Formula, System, Functional, Remark, "EB(Mo 3d5/2) (EF = 0, calibrated to one experimental line) [eV]", Mo 3d5/2 BE shift from the substrate signal [eV], Initial-state Mo 3d5/2 chemical shift referenced to the substrate signal [eV], Final-state contribution to the Mo 3d5/2 core-level shift relative to the substrate peak [eV]
uncovered (110) face of molybdenum, "Mo atom (bonded to 6 F) of intact adsorbed MoF6, 0.89 nm⁻² coverage", r²SCAN ΔSCF on r²SCAN+rVV10 geometries, "its lab check passed, but had no case like this; at best metastable, as a reacted form is lower; about the mean of a spin-split line; less sure for a transition metal in a compound", 229.88, 1.98, 2.24, -0.26